{"formula": "monoclinic Bi2Sr2O2Se3(010) surface", "sg": "#12", "case": "slab thickness = 8.1 Å", "xc": "rev-vdW-DF2", "EA [eV]": 3.1}
{"formula": "delta-strontium metasilicate", "case": "Sr-site Y (site 3 of 3), 1/6 substitution", "xc": "DFT-LDA", "remark": "doubtful: it includes the strain energy of another functional's geometry", "ΔE_sub [eV]": 1.4}
{"formula": "trigonal ordered Ga0.25Al0.75As0.75Sb0.25(11-20) surface", "sg": "#156", "case": "slab thickness = 8.2 Å", "xc": "HISS", "remark": "doubtful: it includes the strain energy of another functional's geometry", "specific surface energy [J m-2]": 0.7}
{"formula": "orthorhombic RhNbSi", "sg": "#62", "case": "Rh-site Co, 1/8 substitution", "xc": "r2SCAN meta-GGA", "ΔE_sub [eV]": 0.8}
{"formula": "triclinic Tl5LaS4", "sg": "#2", "case": "neutral S vacancy (next to 2 La and 4 Tl), supercell of 30 atoms", "xc": "DD-RSH-CAM", "calculated largest gap near E_F [eV]": 1.021}
{"formula": "tetragonal ZnPt5Co4", "sg": "#123", "xc": "DFT-LDA", "N(E) within ~0.4 eV of E_F [states/eV per atom]": 1.132, "spin polarization around the Fermi energy [%]": -43.12, "largest local magnetic moment (spin contribution) [μ_B]": 1.735}
{"formula": "monoclinic SnZrO4(010) surface", "sg": "#15", "case": "slab thickness = 10.6 Å", "xc": "DFT-LDA", "remark": "doubtful: it includes the strain energy of another functional's geometry", "specific surface energy [J m-2]": 1.1}
{"formula": "K5PtAuO2", "sg": "P4/mmm", "case": "neutral H interstitial, 36-atom cell, from the pure elements", "xc": "r2SCAN+D3(BJ)", "defect formation enthalpy ΔH_f [eV]": -0.1}
{"formula": "NaAuO2", "sg": "Cmcm", "case": "(100) surface, 9.0 Å film", "xc": "DFT-LDA", "EA [eV]": 4.3}
{"formula": "orthorhombic W2NbGe2Si4", "sg": "#42", "case": "Nb-site Mn, 1/4 substitution", "xc": "HSE06 hybrid DFT", "ΔE_sub [eV]": 3.0}
{"formula": "Cu8In3Sn", "sg": "Cm", "case": "neutral In vacancy (next to 12 Cu and 4 In), 36-atom cell, from the pure elements", "xc": "DFT (PBEsol)", "defect formation enthalpy ΔH_f [eV]": 0.7}
{"formula": "Ti3Cu4In", "sg": "P4/mmm", "xc": "r2SCAN meta-GGA", "lattice parameter a [angstrom]": 4.236, "c-axis lattice parameter [angstrom]": 6.553}
{"formula": "tetragonal Cs2TeCl4Br2", "sg": "#139", "xc": "PET-OMAD-S (machine-learned potential)", "compression modulus [GPa]": 10}
{"formula": "tetragonal In2AgNaTe4", "sg": "#82", "case": "neutral Na vacancy, supercell of 32 atoms", "xc": "r2SCAN meta-GGA", "mean outward relaxation of the nearest neighbours around the defect [angstrom]": -0.268, "maximum host-atom displacement [angstrom]": 0.278}
{"formula": "monoclinic CdSbP", "sg": "#5", "case": "Sb-site Te, 1/8 substitution", "xc": "HSE06 hybrid DFT", "remark": "doubtful: it includes the strain energy of another functional's geometry", "ΔE_sub [eV]": 0.5}
{"formula": "monoclinic In2ScTe4", "sg": "#12", "xc": "r2SCAN+D3(BJ)", "N(E) within ~0.4 eV of E_F [states/eV per atom]": 0.440}
{"formula": "cubic Rh7Yb4Sb6", "sg": "#229", "xc": "BEEF-vdW", "N(E) within ~0.4 eV of E_F [states/eV per atom]": 0.414}
{"formula": "Ba2PtPdGa6", "sg": "R-3m", "case": "neutral Pt vacancy, 40-atom cell, from the pure elements", "xc": "HSE06 hybrid DFT", "remark": "doubtful: it includes the strain energy of another functional's geometry", "defect formation enthalpy ΔH_f [eV]": 3.0}
{"formula": "orthorhombic PtNa2Se2", "sg": "#36", "case": "Na-site Pb (8-fold site), 1/12 substitution", "xc": "DFT (PBEsol)", "calculated largest gap near E_F [eV]": 0.871, "calculated energy separation between the highest filled and lowest empty states [eV]": 0.000}
{"formula": "monoclinic Bi4Sc2Ba3", "sg": "#12", "xc": "DFT (PBEsol)", "compression modulus [GPa]": 26}
{"formula": "tetragonal Pt6ScMg", "sg": "#123", "xc": "HSE06 hybrid DFT", "N(E) within ~0.4 eV of E_F [states/eV per atom]": 0.579}
{"formula": "Cs2SeF4Cl2", "sg": "I4/m", "xc": "HISS+SOC", "calculated lowest direct bandgap [eV]": 4.314, "harmonic mean of the directional hole effective masses [m0]": 3.403}
{"formula": "CdCl2-type cobalt dichloride", "sg": "#166", "case": "two-dimensional (2D) nanosheet, 3L", "xc": "r2SCAN+SOC", "magnetization M [μB per atom]": 1.0}
{"formula": "orthorhombic CsCNSe(010) surface", "sg": "#62", "case": "slab thickness = 6.3 Å", "xc": "EV93", "EA [eV]": 1.4}
{"formula": "monoclinic lanthanum sesquiselenide(010) surface", "sg": "#11", "case": "slab thickness = 10.6 Å", "xc": "DFT-LDA", "remark": "doubtful: it includes the strain energy of another functional's geometry", "specific surface energy [J m-2]": 0.9}
{"formula": "monoclinic nickel disulphide", "sg": "#14", "case": "two-dimensional (2D) nanosheet, 1-layer slab", "xc": "DFT-LDA", "ionization potential (IP) [eV]": 5.5}
{"formula": "monoclinic Ag3Au2Pd2(001) surface", "sg": "#12", "case": "slab thickness = 12.5 Å", "xc": "HISS", "remark": "doubtful: it includes the strain energy of another functional's geometry", "specific surface energy [J m-2]": 1.0}
{"formula": "hexagonal ZnAgHf(10-10) surface", "sg": "#189", "case": "slab thickness = 6.7 Å", "xc": "MACE-MPA-0 (machine-learned potential)", "specific surface energy [J m-2]": 1.4}
{"formula": "orthorhombic GaCu2AuTe4", "sg": "#38", "xc": "BEEF-vdW", "N(E) within ~0.4 eV of E_F [states/eV per atom]": 0.455}
{"formula": "L12 FeNi3(311) surface", "sg": "#221", "case": "slab thickness = 5.3 Å", "xc": "PBEsol+DMFT", "largest persistent d-electron local moment in the paramagnet [μ_B]": 2.799, "largest instantaneous d-electron local moment [μ_B]": 2.920}
{"formula": "RuAg2O2F4", "sg": "C2/m", "xc": "r2SCAN+rVV10", "harmonic mean of the directional hole effective masses [m0]": 1.870}
{"formula": "tetragonal strontium cobalt tungstate(100) surface", "case": "slab thickness = 11.0 Å", "xc": "DFT (PBEsol)", "remark": "not the ground state", "work function [eV]": 4.3}